DFT results

At the RPBE//r²SCAN+rVV10 level, an inhibitor layer of hexanethiol (bound by HexSH → C6H13S* + ½ H2) on clean Cu(111) (1.48 nm² cell) (remark: r2SCAN+rVV10 missed its lab check on layers' densities and losses) shows a ΔE_rxn per added molecule, 4 → 4.7 nm⁻² of -0.76 eV, a ΔE_rxn per added molecule, 4.7 → 5.4 nm⁻² of 1.45 eV, a ΔE_rxn per added molecule, 5.4 → 6.1 nm⁻² of 0.05 eV and a ΔE_rxn per added molecule, 6.1 → 6.7 nm⁻² of 7.30 eV.
According to rev-vdW-DF2, an ordered monolayer of the silanetriol C12H25F3O3Si (O-H* + R-Si(OH)3 → O-Si(OH)2R* + H2O, R = 12,12,12-trifluorododecyl) on (101) surface of α-cristobalite SiO2 with a single-silanol density of 4.9 nm⁻² (remark: not checked against measurements; the silanes aren't cross-linked; a small difference, which magnifies errors) has a reaction energy ΔEr per molecule inserted into the monolayer (from 2.45 to 4.90 molecules/nm², negative if downhill) of -1.5 eV.